According to a mean-field microkinetic model on r2SCAN+rVV10//rev-vdW-DF2 (worse than guessing on published processes), thermal ALD of TiSi2 on Si/Ti-terminated C54-TiSi2(131) (axes a < b < c) from Ti(CH3CH(CH3)O)4, then Si2Cl6, then H2 (doses: 10 Pa for 2 s then 100 Pa for 10 s then 100 Pa for 10 s, with 5 s purges) (remark: this model missed its lab check; growth from the precursor alone may be false; the model has no sink for the precursor's carbon, so any that stays limits growth; saturation is unsure, as dense layers rebuild the surface; no growth of TiSi2, with solid SiO2 favoured; that may be false, as this functional puts deposition too far uphill) has a net growth per cycle (GPC) of Si at 100 °C of 0.00 atoms/nm², a net growth per cycle (GPC) of Ti at 100 °C of 0.00 atoms/nm², a net growth per cycle (GPC) of Si at 200 °C of 0.00 atoms/nm² and a net growth per cycle (GPC) of Ti at 200 °C of 0.00 atoms/nm².